First-principles data

We ran DFT (r2SCAN) on Ti3V3Ga2 (space group R32, No. 155) and found that its mean Bader charge on titanium atoms is 0.86 e, its mean Bader charge on vanadium atoms is 0.12 e and its mean Bader charge on gallium atoms is -1.47 e.